{"compound": "a P vacancy near the interface of pseudomorphic In0.5Ga0.5P on GaAs(001)", "system": "3.5 Å into the In0.5Ga0.5P from interface 1, at a site bonded to 2 Ga + 2 In, Fermi level at the VBM of GaAs, against black P", "method": "HISS", "remark": "one site in one model; not checked against measurements", "formation energy (charge +1) [eV]": 2.35, "formation energy (charge 0) [eV]": 3.40, "formation energy (charge -1) [eV]": 4.60}
{"compound": "SiH₃SiH₂SiH₂ adsorbate on the NiSi(111) slab with mixed Ni–Si termination and a pre-existing Cl adlayer of 6.9 atoms/nm²", "system": "A = 1.16 nm²", "method": "r2SCAN+rVV10//rev-vdW-DF2", "remark": "the same calculation in rev-vdW-DF2 missed its lab check on clean surfaces", "formation energy (against SiH4(g) and H2(g)) [eV]": -0.62, "change in adsorption energy from the clean surface (positive if weaker) [eV]": 0.55}